| compound | system | theory | remark | Ta-Ta bond length (min) [Å] | maximum Ta–Ta bond length [Å] | bond distance r(Ta–Ta) to the adsorbate [Å] |
|---|---|---|---|---|---|---|
| pristine Ta(110) | surface Ta atom (bonded to 10 Ta, and to Ta of the adsorbate; 0.3 Å below the adsorbate-free surface's top heavy atom) beside the adsorbed product of the step TaCl5 → TaCl4* + Cl*, coverage 0.81 per nm² | r2SCAN+rVV10 | the product may have lower forms | 2.62 | 3.32 | 2.45 |